[GGA-PBE] NaLiTaNbS6 in R3: hole effective mass mh* harmonically averaged over directions = 1.088 mₑ
[GGA-PBEsol] In5Ga3S8 in C2: hole effective mass mh* harmonically averaged over directions = 0.343 mₑ